DFT results

Crystal & Space group & Case & Functional & Remark & Result & expt. \\
\hline
Zr2Cu2Si2AsP & P4mm & - & hybrid DFT (HSE06) & - & mean density of states in a window of roughly ±0.2 eV centred on EF 0.107 states/eV per atom; GH 94.49 GPa; VRH-averaged elastic modulus E 231.1 GPa; C11 274.6 GPa; C12 85.27 GPa; C13 83.53 GPa & - \\
cubic Au2As & No. 225 & - & WC & - & mean density of states in a window of roughly ±0.2 eV centred on EF 0.289 states/eV per atom; mean Fermi velocity ⟨vF⟩ 8.325 10⁵ m/s & - \\
L12-ordered Fe3Pt & - & +3% (111) biaxial strain & DFT (PBEsol) & - & mean density of states in a window of roughly ±0.2 eV centred on EF 1.112 states/eV per atom; mean Fermi velocity ⟨vF⟩ 2.993 10⁵ m/s; spin polarisation near the Fermi level -53.98 %; maximum local spin moment 2.742 Bohr magnetons; E_strained − E_unstrained 19.54 meV atom⁻¹; direction-averaged in-plane stress σip (positive for tension) 7.478 GPa & unstrained Fe3Pt (Cu3Au type, Pm-3m): ordered moment 2.7 μB (for Fe, 4.2 K, atomically ordered) \\
tetragonal Hf4RhZn & No. 123 & - & optB86b-vdW & - & mean density of states in a window of roughly ±0.2 eV centred on EF 0.616 states/eV per atom & - \\
tetragonal Hf4CuZn & No. 123 & - & DFT-LDA & - & mean density of states in a window of roughly ±0.2 eV centred on EF 0.755 states/eV per atom & - \\
tetragonal Mg5Co & No. 123 & - & DFT (r2SCAN) & - & mean density of states in a window of roughly ±0.2 eV centred on EF 0.397 states/eV per atom; direction-averaged Drude plasma frequency 5.474 eV; ωp (basal plane) 5.350 eV; bare c-axis plasma frequency ωp,c 5.713 eV; orientation-averaged ρλ product 13.03 10⁻¹⁶ Ω m²; in-plane ρ0 × λ (⊥ c) 14.14 10⁻¹⁶ Ω m² & - \\
tetragonal HfPt2 & No. 139 & - & BLYP & - & mean density of states in a window of roughly ±0.2 eV centred on EF 0.509 states/eV per atom; mean Fermi velocity ⟨vF⟩ 4.411 10⁵ m/s & - \\
rhombohedral Si5C3 & No. 160 & uniaxial [0001] strain of -1% & WC & - & mean density of states in a window of roughly ±0.2 eV centred on EF 0.157 states/eV per atom & - \\
cubic PtPdSi & No. 216 & - & SCAN & - & mean density of states in a window of roughly ±0.2 eV centred on EF 0.425 states/eV per atom; mean Fermi velocity ⟨vF⟩ 6.703 10⁵ m/s & - \\
hexagonal VSi2 & No. 180 & constrained to the HfSi2 lattice & r²SCAN+rVV10 & - & mean density of states in a window of roughly ±0.2 eV centred on EF 0.619 states/eV per atom & - \\
Pd2AuCu3 & P4/mmm & - & DFT (PBEsol) & - & mean density of states in a window of roughly ±0.2 eV centred on EF 0.279 states/eV per atom; direction-averaged Drude plasma frequency 5.792 eV; ωp (basal plane) 5.830 eV; bare c-axis plasma frequency ωp,c 5.716 eV; orientation-averaged ρλ product 12.28 10⁻¹⁶ Ω m²; in-plane ρ0 × λ (⊥ c) 11.63 10⁻¹⁶ Ω m² & - \\
Hf2TiSe3Te3 & P3m1 & +3% uniaxial strain along [11-20] & r²SCAN+D3(BJ)+SOC & - & mean density of states in a window of roughly ±0.2 eV centred on EF 0.221 states/eV per atom & - \\
orthorhombic SrAl & No. 63 & - & DFT (PBEsol) & - & mean density of states in a window of roughly ±0.2 eV centred on EF 0.943 states/eV per atom; mean Fermi velocity ⟨vF⟩ 3.042 10⁵ m/s; direction-averaged Drude plasma frequency 2.876 eV; orientation-averaged ρλ product 23.18 10⁻¹⁶ Ω m² & - \\
tetragonal Nb3Zn2In & No. 123 & - & hybrid DFT (HSE06) & - & mean density of states in a window of roughly ±0.2 eV centred on EF 0.360 states/eV per atom; GH 66.56 GPa; VRH-averaged elastic modulus E 173.8 GPa; C11 294.6 GPa; C12 69.68 GPa; C13 102.2 GPa & - \\
cubic ordered WGe0.5Si0.5 & No. 225 & - & DFT (r2SCAN) & - & mean density of states in a window of roughly ±0.2 eV centred on EF 1.040 states/eV per atom; mean Fermi velocity ⟨vF⟩ 4.374 10⁵ m/s & - \\
monoclinic In3Se2S2 & No. 12 & - & DFT (PBEsol) & - & mean density of states in a window of roughly ±0.2 eV centred on EF 0.184 states/eV per atom; GH 28.38 GPa; VRH-averaged elastic modulus E 70.65 GPa; Voigt-Reuss-Hill Poisson ratio ν_VRH 0.245; longitudinal sound speed in the polycrystalline material 3.819 km/s; isotropic aggregate VS 2.220 km/s & - \\
tetragonal CaTiPd2 & No. 123 & - & MS-PBEl & - & mean density of states in a window of roughly ±0.2 eV centred on EF 0.698 states/eV per atom & - \\
rhombohedral CaYTeSe & No. 160 & - & r²SCAN-L & - & mean density of states in a window of roughly ±0.2 eV centred on EF 0.425 states/eV per atom; mean Fermi velocity ⟨vF⟩ 5.322 10⁵ m/s & - \\
rhombohedral HfZrTiN2 & No. 160 & - & DFT (PBEsol) & - & mean density of states in a window of roughly ±0.2 eV centred on EF 0.462 states/eV per atom; GH 120.3 GPa; VRH-averaged elastic modulus E 303.0 GPa; C11 400.3 GPa; C12 90.96 GPa; C13 128.9 GPa & - \\
tetragonal Pd5ZnAs & No. 123 & constrained to the Pd5ZnP lattice & hybrid DFT (HSE06) & - & mean density of states in a window of roughly ±0.2 eV centred on EF 0.245 states/eV per atom & - \\
rhombohedral La2FeZnO6 & No. 148 & - & AM05 & - & mean density of states in a window of roughly ±0.2 eV centred on EF 0.595 states/eV per atom; spin polarisation near the Fermi level -99.91 %; maximum local spin moment 1.707 Bohr magnetons & - \\
cubic PdMn7 & No. 225 & - & hybrid DFT (HSE06) & - & mean density of states in a window of roughly ±0.2 eV centred on EF 0.608 states/eV per atom; spin polarisation near the Fermi level -57.36 %; maximum local spin moment 4.333 Bohr magnetons & - \\
tetragonal LaMg2Ag4 & No. 139 & - & vdW-DF2 & doubtful & mean density of states in a window of roughly ±0.2 eV centred on EF 0.605 states/eV per atom & - \\
Hf2ZrGa3 & Cmmm & - & WC & - & mean density of states in a window of roughly ±0.2 eV centred on EF 0.645 states/eV per atom & - \\